tantalum at the Σ5 (210)[001] symmetric tilt grain boundary in bcc molybdenum, area per solute atom of 0.89 nm²
functional: r²SCAN
remark: this method missed its lab check
min E_seg vs. substitutional solute in bulk Mo (E_seg < 0: segregation favored): -0.13 eV